DFT results

crystal & symmetry & case & functional & remark & net moment [μB per atom] \\
\hline
Sc2Fe3Ir & R-3m & spins up-up-down & r²SCAN & - & 0.38 \\
uranium nitride chloride & P4/nmm, no. 129 & - & optB86b-vdW+U+SOC & - & 0.49 \\
AgInMnTe2 & I-4m2, no. 119 & - & r²SCAN & - & 0.00 \\
Ca2V3O8 & C2/m & +1.5% biaxial strain in the (001) plane & LDA & - & 0.23 \\
Pd3Co2In2 & C2/m, no. 12 & +1.5% (100) biaxial strain & r²SCAN & - & 0.57 \\
Pt3Ni & P4/mmm, no. 123 & uniaxial strain ε = +0.8% along [001] & MS-B86bl & - & 0.46 \\
UPt2In & I4/mmm & - & GGA-PBEsol & - & 0.00 \\
Zr9Mo4Fe & P63/mmc, no. 194 & - & GGA-PBE & - & 0.00 \\
V2CoNi2Si4 & P3m1, no. 156 & - & vdW-DF-cx & - & 0.16 \\
Rb3ErV2O8 & P-3m1, no. 164 & - & r2SCAN+SOC & not the ground state & 0.21 \\
CaLa2RhO6 & R-3, no. 148 & -2.25% equibiaxial strain in (0001), other strain components zero & r²SCAN & - & 0.10 \\
RuCo2NiAl2 & P3m1 & - & GGA-PBEsol & - & 0.30 \\